Simulation summary

- cubic diamond (carbon), C(i)–C(i) center, charge +1, C2h symmetry, local vibrational mode: the 3rd highest of 5 found about its light atoms, shared by the defect's C and C: r²SCAN (remark: the defect has a further local mode, which wasn't calculated) vibration angle from a ⟨110⟩ direction for the other defect C atom 1 °